formula	case	method	remark	C_Q(¹¹⁵In) [MHz]	EFG asymmetry parameter η
InGaZnO<sub>4</sub> (amorphous, low density, 4.75 g/cm³)	In atom (with a share of the trapped electrons; neighbours O at 2.13 and 2.19 Å; nearest metal Zn at 3.25 Å; 3.08 Å from the defect) at an O vacancy holding one H (charge -1; as H on metal; the missing O was bonded to 2 In and 1 Ga; nearest metals Ga at 1.9 Å, In at 2.0 Å, In at 3.1 Å, Zn at 3.1 Å and In at 3.8 Å)	LAK on r2SCAN geometries	such values missed their lab check, which had only other elements; a learned potential made the glass; it may ionize in a larger cell; metals trap two of the electrons, and in HSE06 such forms are almost never as stable as charge +1	437	0.65